{"formula": "CH2CCH* + O* -> CHCCH* + OH* on Mo (110)", "xc": "optB88-vdW//rev-vdW-DF2", "remark": "the same calculation in rev-vdW-DF2 missed its lab check", "transition-state energy relative to the separately adsorbed reactants [eV]": 1.67}
{"formula": "the reaction CHCCHCCH* + O* → CHCCHCC* + OH* on Ru(0001)", "xc": "r2SCAN+rVV10//rev-vdW-DF2", "remark": "the same calculation in rev-vdW-DF2 missed its lab check", "transition-state energy relative to the separately adsorbed reactants [eV]": 1.92}
{"formula": "surface step NH3* + F* ⟶ NH2* + HF* on Al3Ti(110) terminated by Al", "xc": "RPBE//rev-vdW-DF2", "remark": "a lower minimum lies just before the saddle", "transition-state energy relative to the separately adsorbed reactants [eV]": 1.39}
{"formula": "reaction Ir(EtCp)(chd)* + O* → Ir(cyclo[CH2CHCHCHCHCH])(EtCp)* + OH* on Ir(111)", "case": "chd: 1,3-cyclohexadiene", "xc": "rev-vdW-DF2", "remark": "this method missed its lab check", "transition-state energy relative to the separately adsorbed reactants [eV]": 1.29}